Calculated properties

| Compound | Space group | Case | Functional | Remark | Result |
|---|---|---|---|---|---|
| non-crystalline In–Ga–Zn oxide with [In]:[Ga]:[Zn] = 4:2:3 | - | Zn atom (bonded to 4 O; 3.94 Å from the defect) at an O vacancy (charge 0; the missing O was bonded to 2 In and 2 Ga; nearest metals Ga at 1.5 Å, Ga at 1.9 Å, In at 2.4 Å, In at 2.5 Å and Zn at 3.5 Å) | LAK on r²SCAN geometries | such values missed their lab check; a learned potential made the glass; it may ionize in a larger cell | quadrupole coupling C_Q of ⁶⁷Zn 22.3 MHz |
| Ru (0001), bare | - | reaction HfCp(NMe2)3 → C11H22HfN3* + H* (by C-H scission; HfCp(NMe2)3 = (cyclopentadienyl)tris(dimethylamido)hafnium) at a full inhibitor layer of 1,2,4-triazole (bound by triazole → C2H3N3*; 3.8 per nm²), cell footprint 1.57 nm² | r²SCAN+rVV10 | not checked against measurements | transition-state energy (relative to the separated reactants) 0.12 eV; activation barrier (from the adsorbed state) 1.10 eV; shift of the transition-state energy by the inhibitor (inhibited less uninhibited surface, each at its best site) 3.18 eV; reaction energy (from the separated reactants to the adsorbed products) -0.10 eV |
| isolated neutral Mn–Cd atom pair | - | putative electronic ground state | scalar-relativistic r²SCAN | - | energy of the next electron configuration found above the lowest (0.3 Å apart) 0.84 eV; energy of the next electron configuration found above the lowest (0.5 Å apart) 0.45 eV; energy of the next electron configuration found above the lowest (0.6 Å apart) 0.41 eV; energy of the next electron configuration found above the lowest (0.7 Å apart) 0.20 eV; energy of the next electron configuration found above the lowest (0.8 Å apart) 0.10 eV; energy of the next electron configuration found above the lowest (0.9 Å apart) 0.28 eV |
| α-cristobalite SiO2(101) with 2.4 OSiMe3 and 2.4 OH per nm² | - | Br atom (bonded to Hf; accepting an H bond from O; one of 4 alike) of intact adsorbed HfBr4, coverage 0.61 per nm² | HSE06 ΔSCF on r²SCAN+rVV10 geometries | its lab check passed, but had no case like this; one of several forms of this termination | core-level Br 3d5/2 binding energy (from the vacuum level of the adsorbate-free surface, calibrated to one measured line) 74.32 eV |
| rock salt AlN with Cr on 50% of the cation sites | - | stress-free, one quasi-random Al24Cr24N48 cell | HSE06 on r²SCAN+rVV10 geometries | this method missed its lab check; an electronic state is unsure | calculated band gap (counting any defect levels) 1.69 eV |
| Rh3Te8 | R-3 | r2SCAN structure | r²SCAN + SOC + Boltzmann transport with a constant mean free path | the same calculation in r2SCAN missed its lab check; without dispersion, so weakly bound layers or chains may lie too far apart; so anisotropic that a polycrystal's value can lie far from the mean | apparent carrier density from the size of the mean Hall coefficient at 295 K 0.358 ×10²² cm⁻³; Hall mobility at 295 K per nm of mean free path 4.48 cm²/(V s) |
| antipolar Pbca polymorph of ZrO2 co-substituted with gadolinium (6.25% of metal sites) and silicon (3.12% of metal sites) and compensated by oxygen vacancies (1.56% of oxygen sites) | - | fully relaxed, single Zr29Gd2SiO63 SQS | HSE06 on r²SCAN+rVV10 geometries | not checked against measurements | energy relative to the polar Pca21 phase 3.3 meV per formula unit |
| free-standing wurtzite (P6_3mc) GaN(11-20) slab with 10 cation layers | - | 1 HF adsorbed on each surface per 29 Å² cell | PBEsol on r²SCAN+rVV10 geometries | not checked against measurements | surface energy (mean of both faces, relative to the crystal and free HF at 0 K) 0.61 J/m²; energy relative to the bulk wurtzite (P63mc) phase and free HF at 0 K 109.9 meV per cation; energy change from the bare film (per HF taken up, negative if favorable) -2.231 eV |
| reaction HfF4(C2H4)(g) + e⁻ → HfF3(C2H4)⁻(g) + F(g) | - | - | r²SCAN-D4//ωB97X-D3(BJ) | not checked against measurements | thermochemical threshold energy at 0 K 4.27 eV |
| EtOH adsorbed on bare monoclinic HfO2(-111) | - | molecular adsorbate, areal density 0.76 nm⁻² | r²SCAN+rVV10 | - | deformation energy of the surface 0.50 eV; deformation energy of the adsorbate 0.24 eV; interaction energy of the deformed adsorbate and surface -2.36 eV; nonlocal dispersion term of the adsorption energy -0.30 eV |
| isolated neutral Mg–Au atom pair | - | lowest-energy electronic solution found, classical scattering integral over the repulsive part of the pair potential, Au impact on Mg at rest, energy as E_lab | scalar-relativistic r²SCAN | not checked against measurements | nuclear stopping cross section (at 910 eV) 700 eV Å²; nuclear stopping cross section (at 2731 eV) 1270 eV Å²; nuclear stopping cross section (at 9104 eV) 2190 eV Å²; nuclear stopping cross section (at 27312 eV) 3290 eV Å² |
| isolated neutral P–Ru atom pair | - | lowest state found, referenced to the free atoms | scalar-relativistic MP2 | not checked against measurements; far from CCSD(T), as second order isn't enough | interaction energy (2 Å apart) -4.808 eV |
| β-trisilicon tetranitride | - | germanium–vacancy defect pair (Ge_Si–Vac_N), 3-fold Si-coordinated N site, mean distance 1.74 Å, total magnetic moment 0 μB for q = +1 and 1 μB for q = 0, metastable configuration for q = 0 | DFT-HSE06 | such energies were too low in their lab check | vertical emission energy if radiative (electron capture at charge +1) 1.48 eV; vertical photoionization energy (electron release from charge 0) 3.15 eV; vertical emission energy if radiative (hole capture at charge 0) 2.62 eV; vertical photoionization energy (hole release from charge +1) 4.29 eV |
| aqueous cleavage of the Si-H bond of Si(OSiH3)(SiH3)2-H (a cluster model of silicon's native oxide) by water | - | associative mechanism, in pure water, 3 extra water molecules treated explicitly | DLPNO-CCSD(T)/CBS//B3LYP-D4 plus ωB97M-V/SMD solvation | this method missed its lab check | Gibbs energy of the reactant complex relative to the separated reactants (25 °C) 25.8 kJ/mol; Gibbs energy of the intermediate relative to the separated reactants (adduct, 25 °C) 110.9 kJ/mol; Gibbs energy of the second transition state relative to the separated reactants (Si-H breaks and H transfer, 25 °C) 106.6 kJ/mol; Gibbs energy of the product complex relative to the separated reactants (25 °C) -56.3 kJ/mol |
| freestanding rutile-type SnO2 (P42/mnm) nanosheet with (101) faces and a thickness of 6 cation layers | - | bare slab subjected to a biaxial strain of +2% | one-shot HSE06 on r²SCAN+rVV10 orbitals and geometries | not checked against measurements; a one-shot gap may be too wide; the k-mesh can miss a band edge | electron affinity (from the bulk band edge, mean of both faces) 5.90 eV |
| hydroxylated α-Al2O3(0001) surface with 15.3 bridging OH groups per nm² | - | band of the O-H stretch of OH bonded to two Al (the lower in wavenumber of 2 such; 2 modes per cell) at the reacting site before the step O-H* + HfCl4 → O-HfCl3* + HCl, cell covering 1.4 square nanometres | r²SCAN+rVV10 | not checked against measurements | infrared intensity (per cell, field normal to the surface) 16 km/mol |
| the gas-phase reaction Si(iPr)Cl3 → SiHCl3 + propene | - | - | r²SCAN-D4//PBE0-D3(BJ) | not checked against measurements | reaction enthalpy at 298 K 138.2 kJ/mol |
| w-AlN with a 180° domain wall on (21-30) | - | stepped IDB* (a kink each 2½ cells), propagating through movement of those kinks, under -2% c-plane biaxial strain | r²SCAN+rVV10 | not checked against measurements; small changes of the gap are unreliable | calculated band gap (of a single domain, on the supercell's k-mesh) 5.26 eV; calculated band gap (with the walls, on the supercell's k-mesh) 5.18 eV; valence band edge relative to a single domain's 0.07 eV; conduction band edge relative to a single domain's -0.02 eV |
| the reaction CHCCCH2CHC* → CHCCCHCHC* + H* on Rh(211) | - | - | RPBE//rev-vdW-DF2 | not checked against measurements | reaction energy (each species adsorbed separately) 0.02 eV |
| [Ga(C2H8N2)2(H2O)2]³⁺ complex in water | - | octahedral, singlet, ligand bound by 4 amine N; ligand, in any protonation state: ethylenediamine | ωB97M-V/SMD//B3LYP-D4 with 12 explicit outer waters | - | total intrinsic atomic orbital charge on the outer waters 0.49 e |
| chlorine substituting for oxygen in amorphous InGaZnO4 generated with a cooling rate of 3 K/ps | - | on O site, pre-defect bond distances to Ga/In/In = 1.84/2.06/2.12 Å | DFT-HSE06 | a learned potential made the glass; not checked against measurements; one site in one model | reaction energy of filling the O vacancy (negative if favourable) (from ½Cl2, charge 0 when empty and +1 when filled, Fermi level at the conduction band minimum) -1.24 eV; reaction energy of filling the O vacancy (negative if favourable) (from ½Cl2, charge +2 when empty and +1 when filled, Fermi level at the conduction band minimum) -1.37 eV |
| aqueous conversion of [Co(OH)(H2O)5]²⁺ (octahedral, singlet) to [Co(OH)(H2O)5]²⁺ (octahedral, quintet) | - | - | ωB97M-V/SMD//B3LYP-D4 with no outer waters | not checked against measurements | standard Gibbs energy change at 25 °C 6.7 kJ/mol |
| gaseous Pt(O2CH) | - | name: (formato)platinum | ωB97M-V//ωB97X-D3(BJ) | - | change in the anion's energy on relaxing from the neutral's geometry (the anion is rearranged) -0.57 eV |
| dissociative electron attachment to gas-phase BH2(OH) producing BH2⁻ and OH | - | - | PBE0-D3(BJ)//ωB97X-D3(BJ) | not checked against measurements; a ground state's spin is unsure | thermochemical threshold energy at 0 K 5.94 eV |